DFT results

| crystal | symmetry | theory | theoretical band gap [eV] |
|---|---|---|---|
| Nb3WSTe7 | Pm, monoclinic | rev-vdW-DF2 | 0.0 |